Simulation summary

- ZrWC [P3m1], Mn substituting for Zr, 1 in 9: DFT (PBE) electronic density of states near the Fermi level (within about 0.4 eV) 0.509 states/eV per atom, spin polarisation in the vicinity of the Fermi level 1.14 %, net magnetic moment of the simulation cell (spin only) 2.15 μ_B, maximum atom-resolved spin moment 2.458 μ_B
- Ta2TiC3 [C2/m], substitutional germanium on the carbon site (next to 6 Ta), in-plane biaxial strain of -0.75%, (11-20) orientation (pseudocubic {110}), 1-in-12 substitution: DFT (PBE) energy of substitution 4.83 eV
- wurtzite SiGe [P63mc], (11-20) surface, 3.9 Å film, hydrogen-capped: HSE06@PBE calculated bandgap 3.68 eV [experiment: Si0.5Ge0.5 (alloy, amorphous): optical gap = 1.43 eV (film, hydrogenated a-Si,Ge:H, about 50 at.% Ge, magnetron sputtered, Tauc plot)]
- HfMoN2O2(110) surface [C2/m], 11.2 Å thick layer: WC ionisation energy 5.98 eV
- HfSiSe(100) surface [P4/nmm], 7.1 Å thick layer: DFT (PBE) conduction band minimum below the vacuum level 4.66 eV
- Mg2Zn2SSeTe2 [Pm]: DFT (PBEsol) reciprocal of the direction-averaged inverse hole effective mass 0.393 m0, mixing enthalpy with respect to Pm Mg4SSeTe2 and Pm Zn4SSeTe2 26.73 meV per atom
- In2AlGa5N2As6 [Cm]: DFT (PBE) enthalpy of formation -0.24 eV atom⁻¹
- Co2FeAl [Fm-3m], Ga substituting for Fe, 1 in 8: DFT (PBE) (remark: doubtful: the average over energy may be far from the value at the Fermi level itself, and can even change the other way) spin polarisation in the vicinity of the Fermi level 10.04 %
- NiIrSi2(100) surface [Pmn21], 5.2 Å thick layer: r2SCAN meta-GGA average nearest-neighbor distance 2.288 Å, z_max − z_min of the slab's atomic positions 3.390 Å, shortest interatomic distance 2.243 Å
- AuGaSeTe [R3m]: DFT (PBEsol) average volume per atom 27.3 Å3/atom
- AgIn [C2/m]: optB88-vdW electronic density of states near the Fermi level (within about 0.2 eV) 0.318 states/eV per atom, Fermi-surface average of vF 12.29 10⁵ m/s
- alpha-Ti [P63/mmc], (11-20) surface, 5.8 Å film: spline MEAM (force field) surface energy 1.67 J m⁻² [experiment: Ti (P63/mmc): mean surface energy = 1.7 J/m²]
- B-Ta2O5: DFT-LDA calculated widest band gap in the vicinity of the Fermi level 3.064 eV, calculated energy separation between the highest filled and lowest empty states 3.064 eV [experiment: Ta2O5 (phase not stated): band gap = 4.0 eV (n-type)]
- CdInAlO4 [R3m], Sn substituting for In, under +1.5% of biaxial strain in the (0001) plane (on the ordered crystal's own axes), 1 in 4: DFT (PBEsol) calculated widest band gap in the vicinity of the Fermi level 0.723 eV, calculated energy separation between the highest filled and lowest empty states 0.000 eV
- NbSiC2(11-20) surface [P63mc], 4.8 Å thick layer: DFT (PBE) (remark: doubtful: it includes the strain energy of another functional's geometry) surface energy 1.63 J m⁻²
- Sb2Se3 [Pnma], nanosheet, 2L: PBE+D3(BJ) energy of cleavage 0.56 J m⁻²
- CdZn4Se5(11-20) surface [R3m], 6.2 Å thick layer: DFT (PBE) conduction band minimum below the vacuum level 3.94 eV
- SnGe3 [P-4m2]: r2SCAN meta-GGA average volume per atom 25.8 Å3/atom
- 2H-WTe2, nanosheet, 2L: HSEsol conduction band minimum below the vacuum level 3.62 eV
- Cd4S3Te [R-3m], substitutional aluminum on the cadmium site (next to 6 S), site fraction 1/16: r2SCAN meta-GGA energy of substitution -0.30 eV
- Ge2N2O [Cm], neutral nitrogen-site vacancy, supercell size: 30 atoms: PW91 net magnetic moment of the simulation cell (spin only) 1 μ_B, maximum atom-resolved spin moment 0.241 μ_B
- SrPbHfTiO6 [I-4]: DFT-LDA (remark: doubtful: it includes the strain energy of another functional's geometry) mixing enthalpy with respect to I4/m Sr2HfTiO6 and I4/m Pb2HfTiO6 -0.602 meV per atom
- GeSi2N4 [Pm], neutral germanium-site vacancy (site 2 of 2), supercell size: 42 atoms: RPBE+D3 net magnetic moment of the simulation cell (spin only) 4 μ_B, maximum atom-resolved spin moment 0.670 μ_B
- delta-TiN(110) surface, 7.4 Å thick layer: DFT (PBEsol) surface energy 3.05 J m⁻²